{"compound": "InAl2Sb3", "space_group": "Imm2", "method": "DFT-PBEsol", "bulk modulus [GPa]": 50}
{"compound": "Mg₂Cd₃Se₄Te", "space_group": "R3m", "method": "DFT-PBEsol", "bulk modulus [GPa]": 47}
{"compound": "ordered Sn₀.₃Si₀.₇", "space_group": "Cm", "method": "PET-OMat-S (machine-learned potential)", "bulk modulus [GPa]": 66}
{"compound": "MgPd5Zn2", "space_group": "I4/mmm", "method": "DFT-r2SCAN", "bulk modulus [GPa]": 149}
{"compound": "SnPb₃S₄", "space_group": "Pm-3m", "method": "DFT-PBEsol", "bulk modulus [GPa]": 60}
{"compound": "Ba2Au6In", "space_group": "Fm-3m", "method": "PET-MAD-S 1.6 (machine-learned potential)", "bulk modulus [GPa]": 66}
{"compound": "Sn₄Ni", "space_group": "P3₁21", "method": "DFT-PBEsol", "bulk modulus [GPa]": 72}
{"compound": "WCo₂Ge₃", "space_group": "P-4m2", "system": "at the lattice parameters of Co₂WSi₃", "method": "DFT-r2SCAN", "bulk modulus [GPa]": 269}
{"compound": "Pt₂MnZr", "space_group": "P4/mmm", "method": "PET-OMat-S (machine-learned potential)", "bulk modulus [GPa]": 130}
{"compound": "MnCo₂La₆", "space_group": "P-31m", "method": "DFT-PBEsol", "bulk modulus [GPa]": 27}
{"compound": "SnZrHfO₆", "space_group": "I4mm", "method": "MACE-MPA-0 (machine-learned potential)", "bulk modulus [GPa]": 236}
{"compound": "Tl₅Ag", "space_group": "I4/mcm", "method": "DFT-r2SCAN", "bulk modulus [GPa]": 33}
{"compound": "PtCoMnNb", "space_group": "Pmmm", "method": "PET-OMat-S (machine-learned potential)", "bulk modulus [GPa]": 134}
{"compound": "Sn₄NiAuPd₄", "space_group": "Pm", "method": "MACE-MPA-0 (machine-learned potential)", "bulk modulus [GPa]": 99}
{"compound": "Pt₃W", "space_group": "R-3m", "method": "DFT-PBEsol", "bulk modulus [GPa]": 293}
{"compound": "Al2AgAuO4", "space_group": "P-6m2", "method": "DFT-PBEsol", "bulk modulus [GPa]": 182}